formula; space group; method; heat of formation [eV per atom]
ZnHgSeTe; Pmm2; PBEsol; -0.34